Computed values

In6AsSb5 (Pmm2); DFT-PBEsol; incompressibility 44 GPa
InMnGaF6 (P312); PET-OMat-S (machine-learned potential); incompressibility 33 GPa
KInO2 (P-3m1); PET-MAD-S 1.6 (machine-learned potential); incompressibility 95 GPa
FeAsSiO (P4mm); DFT-PBEsol (remark: not the ground state); incompressibility 71 GPa
Rb2TaNbS6 (Imm2); DFT-r2SCAN; incompressibility 25 GPa
CaMg2Cu3 (P4/mmm); PET-OMat-S (machine-learned potential); incompressibility 54 GPa
In4AlPAs4 (Imm2); PET-OMAD-S (machine-learned potential); incompressibility 58 GPa
ScZrRh2 (Fm-3m); DFT-PBEsol; incompressibility 167 GPa
Cs2KLa3TeSe5 (Cm); DFT-PBEsol; incompressibility 32 GPa
TiRu3 (P63/mmc); DFT-r2SCAN; incompressibility 267 GPa
La2PtS (R-3m); DFT-PBEsol; incompressibility 75 GPa
LaHg3Al (I4mm); DFT-HSE06; incompressibility 69 GPa
Hf2SnGeO8 (C222); DFT-PBEsol; incompressibility 179 GPa
ZrTiZn (P4/nmm); MACE-MPA-0 (machine-learned potential); incompressibility 92 GPa
Na2ScPS4 (P2/m); MACE-MPA-0 (machine-learned potential); incompressibility 49 GPa
CaYZn2Ge2 (P-3m1); DFT-HSE06; incompressibility 64 GPa
Sc3Al4Ge2 (P-62m); SevenNet-l3i5 (machine-learned potential); incompressibility 81 GPa
SrLa2HfO6 (R3); MACE-MPA-0 (machine-learned potential); incompressibility 107 GPa
HfTi2Au (P4/mmm); PET-OMat-S (machine-learned potential); incompressibility 116 GPa
ScIr2Ga2 (I4/mmm); DFT-r2SCAN; incompressibility 158 GPa
MgCd2ZnO4 (P3m1); PET-MAD-S 1.6 (machine-learned potential); incompressibility 115 GPa
Nb7Au (P4/mmm); DFT-PBEsol; incompressibility 190 GPa
PtAuZn (I4mm); DFT-PBEsol; incompressibility 186 GPa
Cs2SrCaI6 (Fm-3m); PET-MAD-S 1.6 (machine-learned potential); incompressibility 15 GPa
NaAgC2 (P4/mmm); PET-MAD-S 1.6 (machine-learned potential); incompressibility 42 GPa
GaGeSb (R-3m); DFT (LDA); incompressibility 58 GPa
NaLiAgP (F-43m); PET-MAD-S 1.6 (machine-learned potential); incompressibility 55 GPa
Ba2Sr2ZnCd (Amm2); PET-MAD-S 1.6 (machine-learned potential); incompressibility 16 GPa
Zr2VC3 (I4/mmm); DFT-PBEsol; incompressibility 248 GPa
BaSr2Zn (P4/mmm); DFT-HSE06; incompressibility 14 GPa
Ga6PSb5 (Pmm2); DFT-PBEsol; incompressibility 54 GPa
Y2ScCu3 (P4/mmm); DFT-PBEsol; incompressibility 84 GPa